Simulation summary

crystal; space group; case; method; remark; E_surf [J/m2]; observed
Ga3PAsSb(11-20) slab; P3m1; thickness t = 8.1 Å; MS2; doubtful: it includes the strain energy of another functional's geometry; 0.60; -
HZO (HfZrO4); I-4m2; (100)-oriented surface, thickness t = 4.0 Å; DFT (PBEsol); -; 0.91; -
silica (SiO2); Pna2_1; (010)-oriented surface, thickness t = 7.1 Å; PET-MAD-S 1.6 (machine-learned potential); -; 2.13; SiO2 (phase not stated): mean surface energy = 0.3 J/m²
PbSnTe2(110) slab; P4/mmm; thickness t = 9.6 Å; DFT (PBEsol); -; 0.28; -
diyttrium carbide electride(11-20) slab; -; thickness t = 5.4 Å; DFT (PBE); -; 1.37; -
antifluorite sodium selenide(110) slab; -; thickness t = 9.7 Å; DFT (PBE); -; 0.33; -
YGa2(11-20) slab; P6/mmm; thickness t = 10.6 Å; DFT (PBEsol); doubtful: it includes the strain energy of another functional's geometry; 1.44; -
dinickel germanide (Ni2Ge); Pnma; (010)-oriented surface, thickness t = 5.8 Å; r2SCAN meta-GGA; doubtful: it includes the strain energy of another functional's geometry; 1.79; -